Calculated properties

## gas-phase dissociation c-C4H2F6 → C4H2F5 (SMILES F[C]1CC(F)(F)C1(F)F) + F, parent molecule: 1,1,2,2,3,3-hexafluorocyclobutane
ωB97M-V//ωB97X-D3(BJ) results
remark: not checked against measurements
bond dissociation energy at 0 K: 5.08 eV

## HfO2:Mg (Pca2₁, 6.25% cation-site substitution, 3.12% of O sites vacant for charge balance), zero stress, single Hf30Mg2O62 SQS, homogeneous polarization switching via Pbcm, O ions crossing the cation planes
DFT (r2SCAN) results
remark: not checked against measurements
switching barrier: 177.1 meV per formula unit
energy of the reversed state relative to the start, with the dopants left in place: 18.8 meV per formula unit
spontaneous polarization (half the charge switched along c): 69.9 μC/cm²

## surface reaction cyclo[C(CH2CH3)(SiH2)CHCHCHCH]* → cyclo[C(CH2CH3)(SiH)CHCHCHCH]* + H* over the Si-terminated (111) plane of CoSi2
RPBE//rev-vdW-DF2 results
remark: the top lies below the separated reactants or products
activation barrier from the adsorbed reactant: -0.10 eV

## diamond cubic Si, Zn-C pair (Zn_{Si}–C_{Si}), charge 0, spin 1, about C3v symmetry, nucleus: Si with 4 Si at 2.35 to 2.37 Å, 2.35 Å from the atom with the most spin, mean of 6 alike
PBEsol on HSE06 geometries results
remark: the isotropic part lacks core polarization
isotropic ²⁹Si hyperfine coupling a: -4.31 MHz
axial ²⁹Si hyperfine coupling b (A∥ = a + 2b): -2.10 MHz

## hydroxylated m-ZrO2(-111) with 4.5 × 10¹⁴ bridging OH/cm², reaction O-H* + MoO2Cl2 → O-MoO2Cl* + HCl at a full inhibitor layer of butylphosphonic acid (bound by BuPO3H2 + OH* → PC4H10O3* + H2O; 4.5 per nm²), supercell area of 1.33 nm²
HSE06-D3(BJ)//r2SCAN+rVV10 results
remark: not checked against measurements; from a constrained structure, not a true saddle; the reference layer relaxed to a lower form
transition-state energy (relative to the separated reactants): 2.93 eV
activation barrier (from the adsorbed state): 3.54 eV
shift of the transition-state energy by the inhibitor (inhibited less uninhibited surface, each at its best site): 5.26 eV

## a-Si3N4 slab terminated by NH2 (4.3 nm⁻²) and NH (4.3 nm⁻²), reaction [C2F3O2]* + MoO2Cl2 → Cl* + [C2F3O2]MoO2Cl at a full inhibitor layer of CF3COOH (bound by CF3COOH + NH2* → C2O2F3* + NH3; 3.4 per nm²), supercell area of 1.16 nm²
rev-vdW-DF2//r2SCAN+rVV10 results
remark: not checked against measurements; its edge-sharing tetrahedra may be unusually reactive; one patch of a glass that a learned potential made; the slab has a lower form
transition-state energy (relative to the separated reactants): 1.45 eV
activation barrier (from the adsorbed state): 1.99 eV
reaction energy (from the separated reactants to the adsorbed products): 0.36 eV
reaction energy (from the separated reactants to the separated products): 0.65 eV

## Al-doped antipolar orthorhombic Pbca Hf0.5Zr0.5O2 with 6.25% Al on the cation sites and 1.56% charge-compensating O vacancies on the O sites, Hf15Zr15Al2O63 SQS supercell, one configuration, matched to the polar phase's (001) plane at -1% biaxial strain, own lowest-energy orientation
HSE06 on r2SCAN+rVV10 geometries results
remark: not checked against measurements
energy relative to the polar Pca21 film: -0.7 meV per formula unit

## Sc3Ni4Si4 (Immm), r2SCAN-relaxed structure, a < b < c
DFT (r2SCAN) results
product ρλ of resistivity and mean free path (constant mean free path, along a): 16.6 ×10⁻¹⁶ Ω m²
product ρλ of resistivity and mean free path (constant mean free path, along b): 32.7 ×10⁻¹⁶ Ω m²
product ρλ of resistivity and mean free path (constant mean free path, along c): 21.4 ×10⁻¹⁶ Ω m²
product ρλ of resistivity and mean free path (constant mean free path, from the conductivity's mean over directions): 21.8 ×10⁻¹⁶ Ω m²

## gaseous WH2F, name: fluorodihydridotungsten
binary-encounter-Bethe (BEB) theory on Hartree-Fock orbitals with an ωB97M-V threshold results
remark: not checked against measurements; Hartree-Fock's electronic state may differ from DFT's
total electron-impact ionization cross section at 10 eV: 0.0978 Å²
total electron-impact ionization cross section at 12 eV: 0.359 Å²
total electron-impact ionization cross section at 15 eV: 1.22 Å²
total electron-impact ionization cross section at 20 eV: 2.73 Å²
total electron-impact ionization cross section at 30 eV: 4.84 Å²
total electron-impact ionization cross section at 50 eV: 6.38 Å²

## zinc blende Al0.67Sc0.33N with Y on 8.33% of the cation sites, stress-free, one quasi-random Al28Sc16Y4N48 cell
HSE06 on r2SCAN+rVV10 geometries results
remark: not checked against measurements
energy relative to the wurtzite phase: 135.7 meV per formula unit

## gas-phase reaction CaF2 → CaF + F
r2SCAN-D4//PBE0-D3(BJ) results
remark: not checked against measurements
bond dissociation enthalpy at 298 K: 586.4 kJ/mol

## gas-phase dissociative ionization e⁻ + Si(NMe2)2(NEtMe) → Si(NMe2)(NEtMe)⁺ + NMe2 + 2 e⁻
PBE0-D3(BJ)//ωB97X-D3(BJ) results
remark: not checked against measurements
thermochemical threshold energy at 0 K: 9.24 eV